- a-SiO<sub>2</sub> slab with 4.1 surface OH per nm², reaction O-H* + AlCl3 → O-AlCl2* + HCl at a full inhibitor layer of (dimethylamino)trimethylsilane (bound by SiMe3(NMe2) + H* → SiC3H9* + C2H7N; 2.8 per nm²), less one molecule per cell,, at a gas pressure of 10 Pa, in a 1.45 nm² simulation cell: transition-state theory on HSE06-D3(BJ)//r2SCAN+rVV10 (remark: not checked against measurements; one patch of a glass that a learned potential made; the slab has a lower form; with estimated vibrations) Arrhenius activation energy of the reaction from the adsorbed state (250 °C) 0.71 eV, log10 of the rate constant of the reaction from the adsorbed state in s⁻¹ (250 °C) 6.2, log10 of the reverse rate constant in s⁻¹ (250 °C) 7.6, Arrhenius activation energy of desorption of the gaseous product (250 °C) 0.33 eV, log10 of the rate constant of desorption of the gaseous product in s⁻¹ (250 °C) 12.5, log10 of the reaction probability per collision (250 °C) 0.0
- clean W(110), reaction Hf(NEtMe)4 → C12H31HfN4* + H* (by C-H scission; Hf(NEtMe)4 = tetrakis(ethylmethylamido)hafnium) at a full inhibitor layer of butanal (bound by butanal → C4H7O* + ½ H2; 4.0 per nm²), at a gas pressure of 10 Pa, in a 1.48 nm² simulation cell: transition-state theory on optB88-vdW//r2SCAN+rVV10 (remark: not checked against measurements; an unconfirmed saddle; with estimated vibrations) Arrhenius activation energy of the reaction from the adsorbed state (250 °C) 1.91 eV, log10 of the rate constant of the reaction from the adsorbed state in s⁻¹ (250 °C) -9.0, log10 of the reverse rate constant in s⁻¹ (250 °C) 8.8, log10 of the reaction probability per collision (250 °C) -21.6
- non-crystalline Si<sub>3</sub>N<sub>4</sub> with 4.3 surface NH<sub>2</sub> and 4.3 surface NH per square nanometer, reaction [CO2]H* + RuO4 → [CO2]ORuO2(OH)* at a full inhibitor layer of HCOOH (bound by HCOOH + NH2* → CHO2* + NH3; 4.3 per nm²), at a gas pressure of 10 Pa, in a 1.16 nm² simulation cell: transition-state theory on HSE06-D3(BJ)//r2SCAN+rVV10 (remark: not checked against measurements; its edge-sharing tetrahedra may be unusually reactive; one patch of a glass that a learned potential made; the slab has a lower form; with estimated vibrations) Arrhenius activation energy of the reaction from the adsorbed state (250 °C) 0.69 eV, log10 of the rate constant of the reaction from the adsorbed state in s⁻¹ (250 °C) 4.4, log10 of the reverse rate constant in s⁻¹ (250 °C) -17.1, log10 of the reaction probability per collision (250 °C) -7.1
- clean Ru(0001), reaction [CH3O3S]* + Ru(tmm)(CO)3 → [CH3O3S]Ru(tmm)(CO)2* + CO (Ru(tmm)(CO)3 = tricarbonyl(trimethylenemethane)ruthenium) at a full inhibitor layer of methanesulfonic acid (bound by MeSO3H → CH3SO3* + ½ H2; 5.7 per nm²), less one molecule per cell,, at a gas pressure of 10 Pa, in a 1.57 nm² simulation cell: transition-state theory on rev-vdW-DF2//r2SCAN+rVV10 (remark: not checked against measurements; with estimated vibrations) Arrhenius activation energy of the reaction from the adsorbed state (250 °C) 1.41 eV, log10 of the rate constant of the reaction from the adsorbed state in s⁻¹ (250 °C) -1.1, log10 of the reverse rate constant in s⁻¹ (250 °C) 7.5, Arrhenius activation energy of desorption of the gaseous product (250 °C) 0.39 eV, log10 of the rate constant of desorption of the gaseous product in s⁻¹ (250 °C) 10.9, log10 of the reaction probability per collision (250 °C) -14.5